Compound	System	Theory	Remark	Result
Mg-decorated Σ13 [001](320) symmetrical tilt boundary in fcc copper	occupying Cu lattice sites, 4.34 solutes per nm²	LAK + Landauer transport	the same calculation in r2SCAN missed its lab check on pure metals' clean boundaries; may not be converged	increase in resistance-area product over the clean boundary 0.038 fΩ m²; specific resistance 0.158 fΩ m²; average reflection probability R 15.6 %; specific Landauer conductance (per unit area) 0.9827 ×10¹⁵ S/m²
Zn solute at the (10-11)[1-210] STGB in hcp Ru	occupying Ru lattice sites, 2.53 solutes per nm²	PBEsol + Landauer transport	the same calculation in r2SCAN missed its lab check on pure metals' clean boundaries; may not be converged	increase in resistance-area product over the clean boundary 0.265 fΩ m²; specific resistance 0.549 fΩ m²; average reflection probability R 47.0 %; specific Landauer conductance (per unit area) 0.8564 ×10¹⁵ S/m²
interstitial C at the asymmetric 48.9° Σ51 (1 -4 0)/(-10 -2 7) grain boundary in bcc Mo	stability rank 2 (of 123 sites, from the most stable down) by ML interatomic potential, 0.81 solute atoms per nm² of area	LAK + Landauer transport	the same calculation in r2SCAN missed its lab check on pure metals' clean boundaries	increase in resistance-area product over the clean boundary -0.030 fΩ m²; specific resistance 1.04 fΩ m²; mean electron reflection probability for incidence from the (1 -4 0) grain 55.8 %; mean electron reflection probability for incidence from the (-10 -2 7) grain 53.7 %; specific Landauer conductance (per unit area) 0.5285 ×10¹⁵ S/m²
Cl impurity in a Σ5(001) twist boundary of FCC Rh	occupying Rh lattice sites, 1.38 solutes per nm²	LAK + Landauer transport	the same calculation in r2SCAN missed its lab check on pure metals' clean boundaries; may not be converged	increase in resistance-area product over the clean boundary 0.056 fΩ m²; specific resistance 0.431 fΩ m²; average reflection probability R 50.9 %; specific Landauer conductance (per unit area) 1.179 ×10¹⁵ S/m²
P substituting for Ni at the Σ5 (310)[001] symmetric tilt grain boundary in CsCl-type NiAl	1.29 solute atoms per nm²	r2SCAN + Landauer transport	this method missed its lab check on pure metals' clean boundaries; may not be converged	increase in resistance-area product over the clean boundary 0.177 fΩ m²; specific resistance 0.752 fΩ m²; average reflection probability R 42.9 %; specific Landauer conductance (per unit area) 0.5711 ×10¹⁵ S/m²